First-principles data

an O dangling bond (backed by one Si) near the interface of SiO2 on Si(111), 4.2 Å into the amorphous SiO2 from interface 1 | HSE06 (remark: one site in one model; one charge is only metastable; the defect moves or rebonds away from this site; this method missed its lab check) | thermodynamic charge-state transition energy (+1/-1) from the top of the silicon valence band 1.29 eV